{"compound": "magnesium substituting for gallium near the interface of amorphous SiO₂ on amorphous InGaZnO₄, model 2", "system": "3.9 Å into the amorphous InGaZnO4 from interface 1", "method": "DFT (r2SCAN)", "remark": "one site in one model; the same calculation in HSE06 missed its lab check", "transition level above valence band of amorphous InGaZnO4 (+1/-1) [eV]": 0.48}
{"compound": "O-deficient, Ca-doped monoclinic ZrO₂ (P21/c), 3.12% of cation sites holding Ca and 1.56% of O sites empty for charge neutrality", "system": "clamped to the polar phase's (111) plane at +2% biaxial strain, in its own lowest orientation, one quasi-random Zr31CaO63 cell", "method": "r2SCAN+rVV10", "density [g/cm³]": 5.895, "effective polar phonon frequency [cm-1]": 337}
{"compound": "slab model of the tetragonal HfO₂ (112) surface (P42/nmc, free-standing, 8 cation layers)", "system": "indexed on a 3.6 × 3.6 × 5.2 Å cell, at +1.5% biaxial strain, bare", "method": "one-shot HSE06 on r2SCAN+rVV10 orbitals and geometries", "remark": "not checked against measurements; it may have no barrier to the lower form; only metastable; the k-mesh can miss a band edge", "electron affinity (from the bulk band edge, face with the higher vacuum level) [eV]": 1.50, "electron affinity (from the bulk band edge, face with the lower vacuum level) [eV]": 0.71}
{"compound": "otherwise Cl-covered Si(001)-2×1 with rebonded SB steps", "system": "reaction Br* + H* → HBr(g) (recombinative desorption) at two neighbouring rebonded atoms at a step's foot (Si-Br and Ge-H), 4.73 nm² cell", "method": "HSE06-D3(BJ)//r2SCAN+rVV10", "remark": "r2SCAN+rVV10 missed its lab check on barriers; the saddle may be that of another motion", "activation barrier [eV]": 2.32, "reverse barrier (from the adsorbed products) [eV]": 0.06, "overall barrier (largest rise from any state to a later one, desorption included) [eV]": 2.94}
{"compound": "adsorbed NO on clean AlN(10-10)", "system": "coverage 1.08 per nm², intact", "method": "RPBE-D3//r2SCAN+rVV10", "remark": "not checked against measurements", "adsorption energy (negative if bound) [eV]": -1.21}
{"compound": "otherwise H-passivated Si(001)-2×1 surface with rebonded SB steps", "system": "reaction SiH2Cl* + H* → SiH2* + HCl(g) (elimination from an adsorbed fragment; the group's Cl leaves with the other site's H, and its Si atom bonds to that site) at two neighbouring rebonded atoms at a step's foot (Si-SiH2Cl and Si-H), 4.73 nm² cell", "method": "r2SCAN+rVV10", "remark": "not checked against measurements", "activation barrier [eV]": 2.84, "reverse barrier (from the adsorbed products) [eV]": 0.96}
{"compound": "gaseous Ti(iPr)(OMe)3", "system": "name: isopropyltrimethoxotitanium", "method": "binary-encounter-Bethe (BEB) theory on Hartree-Fock orbitals with an ωB97M-V threshold", "remark": "not checked against measurements; Hartree-Fock's electronic state may differ from DFT's", "total electron-impact ionization cross section at 10 eV [Å²]": 0.316, "total electron-impact ionization cross section at 12 eV [Å²]": 0.663, "total electron-impact ionization cross section at 15 eV [Å²]": 2.54, "total electron-impact ionization cross section at 20 eV [Å²]": 7.29, "total electron-impact ionization cross section at 30 eV [Å²]": 15.1, "total electron-impact ionization cross section at 50 eV [Å²]": 22.1}
{"compound": "Al(N(CH₃)₂)Cl₂ fragment on the aluminum/Co-terminated CoAl(110) surface", "method": "detailed balance with unit sticking on r2SCAN+rVV10//rev-vdW-DF2", "remark": "the same calculation in rev-vdW-DF2 missed its lab check on binding energies; some starts fell apart, so it may be short-lived; the slab's lower magnetic state isn't used", "log10 of the desorption rate constant in s⁻¹ (200 °C)": -8.0, "log10 of the desorption rate constant in s⁻¹ (300 °C)": -3.5, "log10 of the desorption rate constant in s⁻¹ (400 °C)": -0.3}
{"compound": "gas-phase dissociative electron attachment e⁻ + RhCp(CO)(py) → Rh(CO)(py)⁻ (rearranged) + Cp", "system": "py: pyridine", "method": "r2SCAN-D4//ωB97X-D3(BJ)", "remark": "not checked against measurements", "thermochemical threshold energy at 0 K [eV]": 1.45}
{"compound": "β-Si3N4(0001) with 6.0 NH2 and 6.0 NH per nm²", "system": "etch step (*N)2TiF2 + H2O(g) → (*N)TiF2(OH) + *NH (H2O breaking the Ti-N back bond; once the site has reacted with 1 HF; Ti in place of the reacting Si atom; the site also has a dative bond to *NH2), 1.50 nm² cell", "method": "transition-state theory on HSE06-D3(BJ)//r2SCAN+rVV10", "remark": "r2SCAN+rVV10 missed its lab check on barriers", "log10 of the rate of crossing the barrier in s⁻¹ (from the gas at 1 Torr, per free site, 25 °C)": -0.6, "log10 of the rate of crossing the barrier in s⁻¹ (from the gas at 1 Torr, per free site, 250 °C)": 0.3, "log10 of the rate of crossing the barrier in s⁻¹ (from the gas at 1 Torr, per free site, 600 °C)": 0.9, "log10 of the rate constant of crossing the barrier in s⁻¹ (from the adsorbed state, 25 °C)": 1.9, "log10 of the rate constant of crossing the barrier in s⁻¹ (from the adsorbed state, 250 °C)": 5.8, "log10 of the rate constant of crossing the barrier in s⁻¹ (from the adsorbed state, 600 °C)": 7.9}
{"compound": "a-In–Ga–Zn–O with cation ratio In:Ga:Zn = 2:2:1", "system": "O atom (of a hydroxyl; neighbours Ga at 1.86 Å (which has 4 O), In at 2.31 Å (6 O), Zn at 2.39 Å (5 O); H at 0.973 Å; 0.97 Å from the defect) at interstitial H (charge +1; as a hydroxyl; nearest metals Ga at 2.4 Å, In at 2.5 Å, Zn at 2.8 Å, Ga at 2.9 Å and In at 3.4 Å)", "method": "r2SCAN ΔSCF", "remark": "a learned potential made the glass; without the cell's charged background, about 0.2 eV higher per unit of positive charge", "core-level O 1s binding-energy shift (relative to its element's mean in the defect-free film) [eV]": 1.87}
{"compound": "Lu- and Ta-codoped o-HfO₂ (Pca2₁), Lu at 12.5% and Ta at 12.5% of the cation sublattice", "system": "stress-free, one quasi-random Hf24Lu4Ta4O64 cell", "method": "hybrid DFT (HSE06)", "mean static permittivity (at fixed strain)": 22.0, "static permittivity along the long axis a (at fixed strain)": 19.4, "static permittivity along b (at fixed strain)": 24.1, "static permittivity along the polar axis c (at fixed strain)": 22.6}
{"compound": "clean Cu(111)", "system": "aniline adsorbed, 0.88 nm² cell, gas at 10 Pa", "method": "transition-state theory on rev-vdW-DF2//r2SCAN+rVV10", "remark": "this method missed its lab check on desorption", "log10 of the equilibrium fractional coverage by the intact molecule, ignoring reactions (250 °C)": -5.5}
{"compound": "the gas-phase reaction Hf(OEt)4 + H2O → Hf(OH)(OEt)3 + EtOH", "method": "PBE0-D3(BJ)", "remark": "not checked against measurements", "reaction enthalpy at 298 K [kJ/mol]": 10.1, "reaction entropy at 298 K and 1 bar [J/(mol K)]": 13}
{"compound": "amorphous-phase Ga₂O₃", "system": "O atom (bonded to 4 Ga; 3.82 Å from the defect) at an O vacancy (charge 0; the missing O was bonded to 2 Ga; nearest metals Ga at 1.3 Å, Ga at 1.6 Å, Ga at 3.0 Å, Ga at 3.5 Å and Ga at 3.7 Å)", "method": "LAK on r2SCAN geometries", "remark": "such values missed their lab check; a learned potential made the glass; includes a lasting rearrangement of the glass", "quadrupole coupling C_Q of ¹⁷O [MHz]": -3.25}
{"compound": "bare Ru(0001)", "system": "surface Ru atom (bonded to 9 Ru, and to O of the adsorbate; 0.1 Å above the adsorbate-free surface's top heavy atom; one of 3 alike) beside reacted N2O (split into N2 (on Ru) and O (on Ru)), coverage 0.99 per nm²", "method": "r2SCAN+rVV10", "remark": "other products may be lower", "shortest bond length Ru-Ru [Å]": 2.58, "longest bond length Ru-Ru [Å]": 2.87, "bond length Ru-O (to the adsorbate) [Å]": 1.99}
{"compound": "amorphous In-Ga-Zn oxide (In:Ga:Zn = 1:3:2)", "system": "In atom (bonded to 6 O at 2.11 to 2.28 Å), defect-free, quenched sample 5", "method": "r2SCAN with semicore states", "remark": "such values missed their lab check, which had only other elements; a learned potential made the glass", "quadrupole coupling C_Q of ¹¹⁵In [MHz]": 132}
{"compound": "*AlHF₂ → *AlHF + *F on Al₃Ta(110) (Al-terminated)", "method": "harmonic transition-state theory on rev-vdW-DF2", "remark": "this method missed its lab check on barriers", "log10 of the forward rate constant in s⁻¹ (200 °C)": 5.8, "log10 of the forward rate constant in s⁻¹ (300 °C)": 7.2, "log10 of the forward rate constant in s⁻¹ (400 °C)": 8.1, "log10 of the backward rate constant in s⁻¹ (300 °C, per site at unit coverages)": 13.1, "log10 of the reaction probability per collision from the gas (300 °C)": 0.0}
{"compound": "OH-terminated MgO(111) (initial bridging hydroxyl density 13.1 nm⁻²) with HF adsorbed at a coverage of 1.1 nm⁻²", "system": "0.92 nm² cell", "method": "r2SCAN+rVV10", "remark": "a rebuilt layer, which a real surface needn't reach; from a provisional projection", "mean F-Mg ICOHP (added F bonded to 3 Mg) [eV]": -1.16, "mean F-Mg bond order ICOBI (added F bonded to 3 Mg)": 0.09}
{"compound": "4H-SiC(0001) with H on all other sites", "system": "reaction C3H8(g) → CH(CH3)2* + H* (dissociative adsorption) at two neighbouring top atoms (bare Si and bare Si), 0.98 nm² cell", "method": "r2SCAN+rVV10", "Bader charge of the reacting C atom at the transition state [e]": -0.43, "Bader charge of the reacting H atom at the transition state [e]": 0.06}
{"compound": "HfO₂:Lu,Ta (3.12 and 3.12 cat%, respectively) in the monoclinic P21/c phase", "system": "stress-free, one quasi-random Hf30LuTaO64 cell", "method": "DFT (PBEsol)", "mean static permittivity (at fixed strain)": 18.4, "lowest principal static permittivity (at fixed strain)": 15.1, "middle principal static permittivity (at fixed strain)": 19.1, "highest principal static permittivity (at fixed strain)": 21.2}
{"compound": "amorphous SiO2 with 4.1 OH per nm²", "system": "reaction O-H* + Hf(NMe2)4 → O-Hf(NMe2)3* + HNMe2 (Hf(NMe2)4 = tetrakis(dimethylamido)hafnium) at a full inhibitor layer of HCOOH (bound by HCOOH + OH* → CHO2* + H2O; 4.1 per nm²), less one molecule per cell,, 1.45 nm² cell, gas at 10 Pa", "method": "transition-state theory on optB88-vdW//r2SCAN+rVV10", "remark": "not checked against measurements; from a constrained structure, not a true saddle; one patch of a glass that a learned potential made; the slab has a lower form; with estimated vibrations", "Arrhenius activation energy of the reaction from the adsorbed state (250 °C) [eV]": 0.02, "log10 of the rate constant of the reaction from the adsorbed state in s⁻¹ (250 °C)": 12.9, "log10 of the reverse rate constant in s⁻¹ (250 °C)": 3.0, "log10 of the reaction probability per collision (250 °C)": 0.0}
{"compound": "gaseous guan", "system": "name: the neutral radical of the N,N'-diisopropyl-2-dimethylamidoguanidinato ligand", "method": "binary-encounter-Bethe (BEB) theory on Hartree-Fock orbitals with an ωB97M-V threshold", "remark": "not checked against measurements", "total electron-impact ionization cross section at 10 eV [Å²]": 0.161, "total electron-impact ionization cross section at 12 eV [Å²]": 0.606, "total electron-impact ionization cross section at 15 eV [Å²]": 2.43, "total electron-impact ionization cross section at 20 eV [Å²]": 8.22, "total electron-impact ionization cross section at 30 eV [Å²]": 17.5, "total electron-impact ionization cross section at 50 eV [Å²]": 25.8}
{"compound": "CaNi₂Si₂", "space_group": "I4/mmm", "method": "hybrid DFT (HSE06)", "remark": "not checked against measurements; this method has a lower state, which isn't used", "ballistic conductance per area (across the (001) plane) [×10¹⁵ S/m²]": 0.677, "ballistic conductance per area (across the (100) plane) [×10¹⁵ S/m²]": 0.831, "ballistic conductance per area (across the (110) plane) [×10¹⁵ S/m²]": 0.794, "ballistic conductance per area (across the (101) plane) [×10¹⁵ S/m²]": 0.832, "ballistic conductance per area (across the (111) plane) [×10¹⁵ S/m²]": 0.806, "ballistic conductance per area (mean over all planes) [×10¹⁵ S/m²]": 0.800}
{"compound": "amorphous-phase InGaZnO₄", "system": "O atom (bonded to 1 In, 1 Ga and 2 Zn at 1.93 to 2.15 Å), defect-free, quenched sample 3", "method": "HSE06 on r2SCAN geometries", "remark": "such values missed their lab check; a learned potential made the glass", "quadrupole coupling C_Q of ¹⁷O [MHz]": 2.76}
{"compound": "isolated neutral Li–As atom pair", "system": "lowest electronic state found, classical scattering by the repulsive part of the potential, Li striking As at rest, by laboratory energy", "method": "scalar-relativistic r2SCAN", "remark": "not checked against measurements", "nuclear stopping cross section (at 109 eV) [eV Å²]": 28.7, "nuclear stopping cross section (at 328 eV) [eV Å²]": 44.3, "nuclear stopping cross section (at 1093 eV) [eV Å²]": 58.5, "nuclear stopping cross section (at 3278 eV) [eV Å²]": 66.2}
{"compound": "decomposition of CH₃NCH₂* into CH₂NCH₂* and H* over the Mo/Si-terminated (110) facet of MoSi₂ in its tetragonal phase", "method": "r2SCAN+rVV10//rev-vdW-DF2", "remark": "not checked against measurements", "reaction energy (each species adsorbed separately) [eV]": 0.58}
{"compound": "clean Rh(111)", "system": "O atom (in C4H10AlO; bonded to C and Al, and to Rh of the surface) of reacted AlMe2(OiPr) (split into C4H10AlO (on Rh) and CH3 (on Rh)), coverage 1.01 per nm²", "method": "r2SCAN on r2SCAN+rVV10 geometries", "remark": "other products may be lower", "Bader charge of O (ground state) [e]": -1.30, "Bader charge of O (with the core hole, counting its charge) [e]": -0.80, "adsorbate's gain of Bader electrons with the core hole (which overstates the charge transfer)": 0.52}
{"compound": "one Cr adatom on free-standing graphene with an alternating N,O rim-substituted divacancy (4 substituted sites)", "method": "rev-vdW-DF2 on r2SCAN+rVV10 geometries", "remark": "the same calculation in r2SCAN+rVV10 missed its lab check", "binding energy (at its deepest site, against the free atom, positive if bound) [eV]": 3.56, "energy relative to an adatom on the pristine sheet (at its deepest site) [eV]": -3.15}
{"compound": "3-atom Ta cluster on the Mo(110) surface", "system": "lowest form found, unreacted with the surface", "method": "RPBE", "remark": "the same calculation in r2SCAN+rVV10 missed its lab check", "binding energy per atom against isolated adatoms (positive if bound) [eV]": 0.44, "energy to detach one atom as an isolated adatom [eV]": 0.79, "energy per atom relative to the bulk metal [eV]": 0.62, "binding energy per atom against free atoms (positive if bound) [eV]": 6.85}
{"compound": "amorphous indium zinc oxide with an atomic In:Zn ratio of 1:2", "system": "O atom (bonded to 1 In and 3 Zn; 3.41 Å from the defect) at interstitial H (charge -1; as a hydroxyl; nearest metals Zn at 2.5 Å, Zn at 2.5 Å, Zn at 2.7 Å, In at 2.9 Å and Zn at 3.1 Å)", "method": "DFT (r2SCAN)", "remark": "such values missed their lab check; a learned potential made the glass; it may ionize in a larger cell; metals trap two of the electrons, and in HSE06 such forms are almost never as stable as charge +1; includes a lasting rearrangement of the glass", "quadrupole coupling C_Q of ¹⁷O [MHz]": 1.95, "field-gradient asymmetry η": 0.62}
{"compound": "single-atom H adsorbate on free-standing puckered GeSe monolayer", "method": "rev-vdW-DF2", "remark": "a carrier spreads over the cell; its spin or shape changed in this method; not checked against measurements", "formation energy when neutral (from H2 gas) [eV]": 0.99}